We ran r2SCAN with semicore states on an In atom (bonded to 5 O at 2.09 to 2.17 Å) in low-density amorphous structure of InGaZnO4 at 5.24 grams per cubic centimetre (defect-free, quenched sample 6) (remark: such values missed their lab check, which had only other elements; a learned potential made the glass) and found that its quadrupole coupling constant C_Q of ¹¹⁵In is -129 MHz.
When an In atom (bonded to 5 O and 1 H; to 6 O without the defect; 2.13 Å from the defect) at an O vacancy holding one H (charge +1; as H on metal; the missing O was bonded to 3 In and 1 Zn; nearest metals Zn at 1.8 Å, In at 2.1 Å, In at 2.3 Å, In at 2.6 Å and In at 3.4 Å) in a-In-Zn-O (cation ratio In:Zn = 2:1) is calculated with DFT-r2SCAN (remark: such values missed their lab check, which had only other elements; a learned potential made the glass), the quadrupole coupling constant C_Q of ¹¹⁵In is 283 MHz and the quadrupolar asymmetry is 0.82.
We ran HSE06 on r2SCAN geometries on an In atom (bonded to 6 O; to 5 O without the defect; 2.57 Å from the defect) at interstitial H (charge +1; as a hydroxyl; nearest metals Zn at 2.4 Å, In at 2.6 Å, Zn at 2.6 Å, Ga at 2.7 Å and In at 2.8 Å) in non-crystalline In–Ga–Zn oxide with [In]:[Ga]:[Zn] = 2:1:1 (remark: such values missed their lab check, which had only other elements; a learned potential made the glass; includes a lasting rearrangement of the glass; the sign means little, as η is near 1) and found that its quadrupole coupling constant C_Q of ¹¹⁵In is 156 MHz.
When an In atom (bonded to 5 O; to 6 O without the defect; 2.18 Å from the defect) at an O vacancy holding one H (charge -1; as H on metal; the missing O was bonded to 3 In and 1 Zn; nearest metals In at 1.9 Å, In at 2.2 Å, In at 2.2 Å, In at 2.4 Å and Zn at 2.9 Å) in non-crystalline In–Ga–Zn oxide with [In]:[Ga]:[Zn] = 4:2:3 is calculated with DFT-r2SCAN (remark: such values missed their lab check, which had only other elements; a learned potential made the glass; it may ionize in a larger cell; metals trap two of the electrons, and in HSE06 such forms are almost never as stable as charge +1), the quadrupole coupling constant C_Q of ¹¹⁵In is 193 MHz and the quadrupolar asymmetry is 0.60.
We ran HSE06 on r2SCAN geometries on an In atom (bonded to 5 O at 2.06 to 2.22 Å) in non-crystalline In–Ga–Zn oxide with [In]:[Ga]:[Zn] = 5:1:3 (defect-free, quenched sample 4) (remark: such values missed their lab check, which had only other elements; a learned potential made the glass; the sign means little, as η is near 1) and found that its quadrupole coupling constant C_Q of ¹¹⁵In is 284 MHz.
We ran DFT-r2SCAN on an In atom (bonded to 5 O; to 4 O without the defect; 2.92 Å from the defect) at interstitial H (charge -1; as a hydroxyl; nearest metals In at 2.6 Å, In at 2.8 Å, In at 2.8 Å, In at 2.9 Å and Ga at 3.0 Å) in a-In-Ga-O (cation ratio In:Ga = 3:1) (remark: such values missed their lab check, which had only other elements; a learned potential made the glass; the structure isn't a minimum in HSE06; it may ionize in a larger cell; metals trap two of the electrons, and in HSE06 such forms are almost never as stable as charge +1; includes a lasting rearrangement of the glass) and found that its quadrupole coupling constant C_Q of ¹¹⁵In is -384 MHz and its quadrupolar asymmetry is 0.43.
We ran r2SCAN with semicore states on an In atom (bonded to 5 O at 2.12 to 2.24 Å) in a-In-Zn-O (cation ratio In:Zn = 1:5) (defect-free, quenched sample 1) (remark: such values missed their lab check, which had only other elements; a learned potential made the glass) and found that its quadrupole coupling constant C_Q of ¹¹⁵In is -175 MHz.
When an In atom (bonded to 5 O at 2.02 to 2.48 Å) in non-crystalline In–Ga–Zn oxide with [In]:[Ga]:[Zn] = 3:1:1 (defect-free, quenched sample 4) is calculated with r2SCAN with semicore states (remark: such values missed their lab check, which had only other elements; a learned potential made the glass), the quadrupole coupling constant C_Q of ¹¹⁵In is -283 MHz.
We ran DFT-r2SCAN on an In atom (bonded to 6 O; 3.49 Å from the defect) at an O vacancy holding one H (charge -1; as H on metal; the missing O was bonded to 1 In, 1 Ga and 2 Zn; nearest metals Ga at 1.5 Å, In at 1.9 Å, Zn at 2.2 Å, In at 3.0 Å and In at 3.6 Å) in non-crystalline In–Ga–Zn oxide with [In]:[Ga]:[Zn] = 2:1:2 (remark: such values missed their lab check, which had only other elements; a learned potential made the glass; metals trap two of the electrons, and in HSE06 such forms are almost never as stable as charge +1) and found that its quadrupole coupling constant C_Q of ¹¹⁵In is 244 MHz and its quadrupolar asymmetry is 0.68.
When an In atom (bonded to 5 O at 2.03 to 2.34 Å) in non-crystalline In–Ga–Zn oxide with [In]:[Ga]:[Zn] = 3:2:1 (defect-free, quenched sample 1) is calculated with HSE06 on r2SCAN geometries (remark: such values missed their lab check, which had only other elements; a learned potential made the glass), the quadrupole coupling constant C_Q of ¹¹⁵In is 188 MHz.
We ran DFT-r2SCAN on an In atom (bonded to 5 O; 2.60 Å from the defect) at interstitial H (charge +1; as a hydroxyl; nearest metals Zn at 2.3 Å, Zn at 2.5 Å, In at 2.6 Å, Zn at 2.9 Å and In at 2.9 Å) in amorphous In-Zn oxide (In:Zn = 1:1) (remark: such values missed their lab check, which had only other elements; a learned potential made the glass) and found that its quadrupole coupling constant C_Q of ¹¹⁵In is -262 MHz and its quadrupolar asymmetry is 0.69.
We ran DFT-r2SCAN on an In atom (bonded to 6 O; 3.96 Å from the defect) at an O vacancy holding one H (charge +1; as H on metal; the missing O was bonded to 2 In and 1 Ga; nearest metals Ga at 1.9 Å, In at 2.0 Å, In at 2.1 Å, Ga at 3.4 Å and In at 3.6 Å) in a-In-Ga-O (cation ratio In:Ga = 2:1) (remark: such values missed their lab check, which had only other elements; a learned potential made the glass) and found that its quadrupole coupling constant C_Q of ¹¹⁵In is -237 MHz and its quadrupolar asymmetry is 0.69.
When an In atom (bonded to 6 O; 3.30 Å from the defect) at interstitial H (charge +1; as a hydroxyl; nearest metals Ga at 2.4 Å, In at 2.6 Å, In at 2.9 Å, In at 3.1 Å and In at 3.3 Å) in non-crystalline In–Ga–Zn oxide with [In]:[Ga]:[Zn] = 10:1:1 is calculated with HSE06 on r2SCAN geometries (remark: such values missed their lab check, which had only other elements; a learned potential made the glass; includes a lasting rearrangement of the glass), the quadrupole coupling constant C_Q of ¹¹⁵In is 343 MHz.
We ran DFT-r2SCAN on an In atom (bonded to 7 O; 3.96 Å from the defect) at an O vacancy (charge 0; the missing O was bonded to 1 In and 2 Ga; nearest metals Ga at 1.4 Å, Ga at 1.6 Å, In at 2.6 Å, In at 3.8 Å and In at 3.9 Å) in a-In-Ga-O (cation ratio In:Ga = 1:1) (remark: such values missed their lab check, which had only other elements; a learned potential made the glass) and found that its quadrupole coupling constant C_Q of ¹¹⁵In is 241 MHz and its quadrupolar asymmetry is 0.55.
When an In atom (bonded to 6 O; 3.44 Å from the defect) at interstitial H (charge +1; as a hydroxyl; nearest metals Ga at 2.3 Å, Zn at 2.7 Å, In at 2.7 Å, Ga at 2.9 Å and In at 2.9 Å) in non-crystalline In–Ga–Zn oxide with [In]:[Ga]:[Zn] = 1:3:2 is calculated with DFT-r2SCAN (remark: such values missed their lab check, which had only other elements; a learned potential made the glass), the quadrupole coupling constant C_Q of ¹¹⁵In is 124 MHz and the quadrupolar asymmetry is 0.32.
We ran HSE06 on r2SCAN geometries on an In atom (bonded to 6 O; to 5 O without the defect; 2.73 Å from the defect) at interstitial H (charge -1; as a hydroxyl; nearest metals Zn at 2.5 Å, In at 2.7 Å, Zn at 2.7 Å, In at 3.0 Å and Ga at 3.1 Å) in non-crystalline In–Ga–Zn oxide with [In]:[Ga]:[Zn] = 2:2:1 (remark: such values missed their lab check, which had only other elements; a learned potential made the glass; metals trap two of the electrons, and in HSE06 such forms are almost never as stable as charge +1; the sign means little, as η is near 1) and found that its quadrupole coupling constant C_Q of ¹¹⁵In is 178 MHz.
When an In atom (bonded to 5 O at 2.08 to 2.20 Å) in non-crystalline In–Ga–Zn oxide with [In]:[Ga]:[Zn] = 1:2:1 (defect-free, quenched sample 3) is calculated with LAK on r2SCAN geometries (remark: such values missed their lab check, which had only other elements; a learned potential made the glass; the sign means little, as η is near 1), the quadrupole coupling constant C_Q of ¹¹⁵In is 169 MHz.
When an In atom (with a share of the trapped electrons; neighbours O at 2.12, 2.16 and 2.32 Å; nearest metal In at 2.82 Å; 2.87 Å from the defect) at interstitial H (charge -1; as a hydroxyl; nearest metals In at 2.4 Å, In at 2.6 Å, In at 2.6 Å, In at 2.9 Å and In at 3.0 Å) in a-In-Zn-O (cation ratio In:Zn = 5:1) is calculated with DFT-r2SCAN (remark: such values missed their lab check, which had only other elements; a learned potential made the glass; it may ionize in a larger cell; metals trap two of the electrons, and in HSE06 such forms are almost never as stable as charge +1; includes a lasting rearrangement of the glass), the quadrupole coupling constant C_Q of ¹¹⁵In is -410 MHz and the quadrupolar asymmetry is 0.89.
When an In atom (bonded to 5 O; to 6 O without the defect; 3.69 Å from the defect) at interstitial H (charge -1; as a hydroxyl; nearest metals Zn at 2.3 Å, In at 2.4 Å, In at 2.7 Å, In at 2.8 Å and In at 3.0 Å) in non-crystalline In–Ga–Zn oxide with [In]:[Ga]:[Zn] = 3:1:2 is calculated with LAK on r2SCAN geometries (remark: such values missed their lab check, which had only other elements; a learned potential made the glass; metals trap two of the electrons, and in HSE06 such forms are almost never as stable as charge +1; includes a lasting rearrangement of the glass), the quadrupole coupling constant C_Q of ¹¹⁵In is 147 MHz.
When an In atom (bonded to 6 O; 3.13 Å from the defect) at interstitial H (charge -1; as H on metal; nearest metals Zn at 1.6 Å, Zn at 1.9 Å, In at 2.9 Å, Zn at 3.0 Å and Zn at 3.0 Å) in a-In-Zn-O (cation ratio In:Zn = 1:3) is calculated with LAK on r2SCAN geometries (remark: such values missed their lab check, which had only other elements; a learned potential made the glass; usually not the lowest form at this charge), the quadrupole coupling constant C_Q of ¹¹⁵In is 236 MHz.
We ran DFT-r2SCAN on an In atom (bonded to 5 O; 2.55 Å from the defect) at an O vacancy (charge +2; the missing O was bonded to 2 In and 2 Zn; nearest metals Zn at 1.7 Å, In at 2.6 Å, Ga at 3.0 Å, Zn at 3.1 Å and Zn at 3.2 Å) in amorphous In-Ga-Zn oxide (In:Ga:Zn = 1:1:2) (remark: such values missed their lab check, which had only other elements; a learned potential made the glass; includes a lasting rearrangement of the glass) and found that its quadrupole coupling constant C_Q of ¹¹⁵In is 120 MHz and its quadrupolar asymmetry is 0.82.
We ran HSE06 on r2SCAN geometries on an In atom (bonded to 5 O; 3.07 Å from the defect) at interstitial H (charge -1; as a hydroxyl; nearest metals Zn at 2.4 Å, In at 2.6 Å, In at 2.8 Å, In at 2.9 Å and In at 3.1 Å) in non-crystalline In–Ga–Zn oxide with [In]:[Ga]:[Zn] = 5:1:6 (remark: such values missed their lab check, which had only other elements; a learned potential made the glass; metals trap two of the electrons, and in HSE06 such forms are almost never as stable as charge +1; includes a lasting rearrangement of the glass; the sign means little, as η is near 1) and found that its quadrupole coupling constant C_Q of ¹¹⁵In is -230 MHz.
When an In atom (with a share of the trapped electrons; neighbours O at 2.06, 2.06 and 2.09 Å; nearest metal In at 3.23 Å; 2.96 Å from the defect) at interstitial H (charge -1; as a hydroxyl; nearest metals In at 2.6 Å, In at 2.6 Å, In at 2.8 Å, In at 2.9 Å and In at 3.0 Å) in amorphous In2O3 is calculated with DFT-r2SCAN (remark: such values missed their lab check, which had only other elements; a learned potential made the glass; it may ionize in a larger cell; metals trap two of the electrons, and in HSE06 such forms are almost never as stable as charge +1; includes a lasting rearrangement of the glass), the quadrupole coupling constant C_Q of ¹¹⁵In is 249 MHz and the quadrupolar asymmetry is 0.59.